La2Pd2GeAs (space group P-6m2, hexagonal), at a pressure of 4 GPa / rev-vdW-DF2 / DOS near EF (about ±0.2 eV): 0.590 states/eV per atom
Cd2B (space group P-3m1, trigonal) / LDA / DOS near EF (about ±0.2 eV): 0.283 states/eV per atom